DFT results

When a neutral Hf monovacancy in Ag1 Hf1 Pt6 (space group P4/mmm, No. 123) (simulation box of 32 atoms) is calculated with LDA, the N(E) within ~0.4 eV of EF is 0.875 states/eV per atom.

When Ge1 Ru5 Sc6 (space group Immm, No. 71) is calculated with r²SCAN+D3(BJ)-ATM+SOC (remark: doubtful: it includes the strain energy of another functional's geometry), the E_form is -0.69 eV atom⁻¹.

When Ag1 Mo1 Ru5 W1 (space group Amm2, No. 38) is calculated with r²SCAN+D3(BJ)-ATM, the mean atomic volume is 14.2 Å³ per atom.

When As1 H2 Mn1 O5 (space group C2/c, No. 15) is calculated with LDA (remark: not the ground state), the maximum atom-resolved spin moment is 3.540 μ_B.

We ran mBEEF on the (010) face of Nb3 Ru1 (space group Cmcm, No. 63) (t_film = 9.0 Å) and found that its work function Φ is 4.34 eV.

When the (100) surface of ZrNiGe (space group Pnma) (13.0 Å film) is calculated with PBEsol, the work function Φ is 4.54 eV.

When Cl substituting for S in NbMo3SSe7 (space group P3m1) (1 in 4) is calculated with r²SCAN+rVV10+SOC, the N(E) within ~0.4 eV of EF is 0.273 states/eV per atom.

When MoIr2Co (space group I4/mmm) is calculated with r2SCAN, the N(E) within ~0.4 eV of EF is 0.636 states/eV per atom, the near-EF spin polarization is -14.54 % and the maximum atom-resolved spin moment is 1.785 μ_B.

When F2 O1 V1 (space group Pnn2, No. 34) is calculated with HSEsol (remark: doubtful), the calculated largest energy gap near the Fermi level is 3.265 eV.

When a neutral Ta vacancy (8-fold site) in Ta5BGe3 (space group P63/mcm) (36-atom cell, from the pure elements) is calculated with MACE-MPA-0 (machine-learned potential), the formation energy is 0.83 eV.

When a neutral Zr vacancy (site 1 of 3) in YZr5Zn6 (space group Immm) (24-atom cell) is calculated with r2SCAN, the N(E) within ~0.4 eV of EF is 0.755 states/eV per atom.

When Au1 Mg1 Pt1 Sc1 (space group F-43m, No. 216) is calculated with r²SCAN+SOC, the E_form is -0.95 eV atom⁻¹.

We ran r²SCAN+rVV10 on Nb2 Pt1 S4 Se2 (space group C2/m, No. 12) and found that its lattice parameter a is 12.25 Å, its b lattice parameter is 3.312 Å and its c-axis lattice parameter is 9.968 Å.

When the (11-20) face of Cu1 Ni2 Ru1 (space group R3m, No. 160) (t_film = 6.4 Å) is calculated with PBEsol (remark: doubtful), the net magnetization is 0.28 μ_B/atom.

When the (10-10) surface of Zr2Ni4ZnAl (space group P-3m1) (10.5 Å film) is calculated with LDA (remark: doubtful: it includes the strain energy of another functional's geometry), the E_surf is 2.68 J/m².

We ran r²SCAN+D4 on a neutral Ga antisite on the P site (site 2 of 5) in As3 Ga8 P5 (space group R3m, No. 160) (48-atom simulation cell, with respect to the elemental phases) (remark: doubtful: it includes the strain energy of another functional's geometry) and found that its formation energy is 2.78 eV.